DFT results

Task: estimate the PBEsol result for neutral antisite Ir on the Cr sublattice in CrIr$_3$ in P6$_3$/mmc (supercell size: 24 atoms).
Answer: density of states within about 0.4 eV of the Fermi level 0.885 states/eV per atom, spin polarisation near the Fermi level 5.96 %, net spin moment of the cell 1.211 μB and largest spin moment on one atom 0.444 μB

Task: estimate the LDA result for ZrRhGe in Pnma.
Answer: density of states within about 0.4 eV of the Fermi level 0.645 states/eV per atom

Q: What does PBEsol give for a neutral Ti-on-Zr antisite (site 2 of 2) in Zr2Ti2CrN5 in R3m (40-atom cell)?
A: The density of states within about 0.4 eV of the Fermi level is 0.385 states/eV per atom, the spin polarisation near the Fermi level is -3.36 %, the net spin moment of the cell is 7.965 μB and the largest spin moment on one atom is 1.938 μB.

Task: estimate the PBEsol result for Ti$_2$In in Cmcm.
Answer: density of states within about 0.2 eV of the Fermi level 1.040 states/eV per atom

Q: What does LDA give for V$_2$Mn$_3$Ru$_3$ in R3m (remark: doubtful)?
A: The density of states within about 0.4 eV of the Fermi level is 0.932 states/eV per atom, the spin polarisation near the Fermi level is 47.90 % and the largest spin moment on one atom is 3.221 μB.

Q: What does GAM give for GeS2 in Fdd2?
A: The theoretical widest gap near the Fermi level is 2.655 eV and the theoretical gap between filled and empty levels is 2.655 eV.
Measurements on GeS2 (phase not stated) find a band gap of 3.4 eV.

Q: What does PBEsol give for a neutral vacant Ni site (site 8 of 8) in γ-Ni$_{31}$Si$_{12}$ (supercell size: 43 atoms)?
A: The density of states within about 0.4 eV of the Fermi level is 0.700 states/eV per atom.

Q: What does r2SCAN give for Pt replacing Rh (site 4 of 4) in ScNb$_2$Rh$_9$ in P4/mmm (2.78% Pt substitution)?
A: The lattice constant a is 3.879 Å, the lattice constant c is 11.64 Å, the mean distance from the doped site to its 12 nearest neighbours is 2.758 Å and the change in volume per atom is 0.167 %.